First-principles data

- intermetallic Ag3Al in #221, on the lattice of Ag3In: PBEsol mean density of states in a window of roughly ±0.2 eV centred on EF 0.317 states/eV per atom, average electron speed at the Fermi level 11.23 10⁵ m/s, direction-averaged Drude plasma frequency 8.097 eV, direction-averaged ρλ 9.107 10⁻¹⁶ Ω m²
- zirconium nitride (ZrN) in #189, +2.4% biaxial strain in the (0001) plane: r2SCAN mean density of states in a window of roughly ±0.2 eV centred on EF 0.657 states/eV per atom, E_strain 21.31 meV per atom, average in-plane normal stress (+ tensile, − compressive) 10.53 GPa
- intermetallic MgTiZn2 in #225: LDA mean density of states in a window of roughly ±0.2 eV centred on EF 0.496 states/eV per atom, average electron speed at the Fermi level 3.535 10⁵ m/s
- NbW4Mo in C2/m, +3% uniaxial strain along [010]: LDA mean density of states in a window of roughly ±0.2 eV centred on EF 0.410 states/eV per atom
- Cr3Si-type Mo3Sn: LDA mean density of states in a window of roughly ±0.2 eV centred on EF 0.611 states/eV per atom
- copper hafnium phosphide (CuHf2P3) in #115: PBEsol mean density of states in a window of roughly ±0.2 eV centred on EF 0.342 states/eV per atom, G_VRH 55.04 GPa, Young's modulus (Voigt–Reuss–Hill average) 146.5 GPa, single-crystal elastic constant C11 235.2 GPa, single-crystal elastic constant C12 96.43 GPa, single-crystal elastic constant C13 103.2 GPa
- Al3SSe in #10: vdW-DF3-opt2 mean density of states in a window of roughly ±0.2 eV centred on EF 0.186 states/eV per atom
- intermetallic TaMo4 in #87: OFR2 mean density of states in a window of roughly ±0.2 eV centred on EF 0.477 states/eV per atom
- intermetallic Ba2SrY in #47: LDA mean density of states in a window of roughly ±0.2 eV centred on EF 1.069 states/eV per atom, average electron speed at the Fermi level 2.795 10⁵ m/s
- intermetallic Nb2W in #139: r2SCAN mean density of states in a window of roughly ±0.2 eV centred on EF 0.955 states/eV per atom, average electron speed at the Fermi level 5.392 10⁵ m/s
- intermetallic Mg2Sc2Ni in #139, +2% biaxial strain in the (001) plane, other dimensions held: r2SCAN mean density of states in a window of roughly ±0.2 eV centred on EF 0.510 states/eV per atom, E_strain 7.076 meV per atom, average in-plane normal stress (+ tensile, − compressive) 2.770 GPa
- CNbSiTi in #164: HSE06 mean density of states in a window of roughly ±0.2 eV centred on EF 0.297 states/eV per atom
- Cu3Au-type MnNi3, +2% uniaxial strain along [110]: optB88-vdW mean density of states in a window of roughly ±0.2 eV centred on EF 1.086 states/eV per atom, average electron speed at the Fermi level 2.449 10⁵ m/s, DOS spin polarization near EF 3.44 %, highest spin magnetic moment among all atomic sites 3.191 μ_B, E_strain 3.001 meV per atom, uniaxial stress (tension positive) 4.211 GPa [experimental value: unstrained MnNi3 (Pm-3m): ordered moment 3.18 μB (for Mn, ordered alloy, average Mn moment)]
- A15 Cr3Pt, at 3 GPa: MS-B86bl mean density of states in a window of roughly ±0.2 eV centred on EF 1.427 states/eV per atom
- strontium silver gallium germanide (SrAg2GaGe) in #107: r2SCAN+D3(BJ)-ATM mean density of states in a window of roughly ±0.2 eV centred on EF 0.364 states/eV per atom, direction-averaged Drude plasma frequency 5.556 eV, bare in-plane plasma frequency ωp,ab 4.742 eV, ħω_p,c 6.902 eV, direction-averaged ρλ 14.21 10⁻¹⁶ Ω m², ρλ perpendicular to the c-axis 17.59 10⁻¹⁶ Ω m²
- RuGaGe in F-43m: PBEsol mean density of states in a window of roughly ±0.2 eV centred on EF 0.561 states/eV per atom, average electron speed at the Fermi level 7.007 10⁵ m/s, G_VRH 21.65 GPa, Young's modulus (Voigt–Reuss–Hill average) 61.78 GPa, single-crystal elastic constant C11 161.7 GPa, single-crystal elastic constant C12 131.2 GPa
- intermetallic Ta3Tl in #123, at 1.5 GPa: HISS mean density of states in a window of roughly ±0.2 eV centred on EF 0.376 states/eV per atom, average electron speed at the Fermi level 4.609 10⁵ m/s
- Sr2CuZn in R3m, on the lattice of Sr2PtZn: HSE06 mean density of states in a window of roughly ±0.2 eV centred on EF 0.579 states/eV per atom, average electron speed at the Fermi level 6.003 10⁵ m/s
- intermetallic Ti2Ir3Ga in #123: r2SCAN+SOC mean density of states in a window of roughly ±0.2 eV centred on EF 0.941 states/eV per atom
- scandium cobalt boride (ScCo3B2) in #191: PBEsol mean density of states in a window of roughly ±0.2 eV centred on EF 0.511 states/eV per atom
- Au4AgSn3 in Pmm2: TM mean density of states in a window of roughly ±0.2 eV centred on EF 0.395 states/eV per atom
- cobalt iridium fluoride (CoIrF6) in #148, at 3 GPa: r2SCAN+rVV10 mean density of states in a window of roughly ±0.2 eV centred on EF 0.533 states/eV per atom, DOS spin polarization near EF -93.66 %, highest spin magnetic moment among all atomic sites 2.847 μ_B
- intermetallic NaCa3Zn2 in #99: r2SCAN mean density of states in a window of roughly ±0.2 eV centred on EF 0.655 states/eV per atom
- intermetallic MnNi5 in #65: HSE06 mean density of states in a window of roughly ±0.2 eV centred on EF 0.291 states/eV per atom, DOS spin polarization near EF -24.82 %, G_VRH 71.42 GPa, Young's modulus (Voigt–Reuss–Hill average) 182.9 GPa, highest spin magnetic moment among all atomic sites 4.001 μ_B, νH 0.280
- STeTi in #164, -3% biaxial strain in the (0001) plane: rVV10 mean density of states in a window of roughly ±0.2 eV centred on EF 0.554 states/eV per atom, E_strain 16.29 meV per atom, average in-plane normal stress (+ tensile, − compressive) -3.789 GPa
- CMoNTa in #25: HSE12 mean density of states in a window of roughly ±0.2 eV centred on EF 0.046 states/eV per atom
- Zn3Cu in P63/mmc: r2SCAN+rVV10 mean density of states in a window of roughly ±0.2 eV centred on EF 0.238 states/eV per atom
- intermetallic NbRuCu in #194: vdW-DF-cx mean density of states in a window of roughly ±0.2 eV centred on EF 0.719 states/eV per atom
- lanthanum cadmium copper silicide (La2CdCuSi2) in #187: HSE06 mean density of states in a window of roughly ±0.2 eV centred on EF 0.596 states/eV per atom
- AsGaInN in #6: HSE06 mean density of states in a window of roughly ±0.2 eV centred on EF 0.122 states/eV per atom
- vanadium selenide (V2Se3) in #167: PBEsol+SOC (remark: not the ground state; doubtful) mean density of states in a window of roughly ±0.2 eV centred on EF 0.833 states/eV per atom
- intermetallic ZrRhAu2 in #123: r2SCAN mean density of states in a window of roughly ±0.2 eV centred on EF 0.987 states/eV per atom, average electron speed at the Fermi level 2.455 10⁵ m/s